First-principles data

compound, symmetry, system, theory, remark, result
cubic Rh7Mg4As6, "Im-3m, #229", -, r2SCAN, -, shear modulus 70 GPa; Young's modulus of elasticity 180 GPa
La5IrAs4, I4/m, -, r2SCAN+rVV10, -, average volume per atom 29 A^3/atom
Zn2Ga2S5, P1, (11-1) surface, r2SCAN, may be polar, specific surface energy 0.7 J/m^2
monoclinic Ga2Si2O7, "P2_1/c, #14", -, HSE06, -, calculated minimum direct band gap 5.86 eV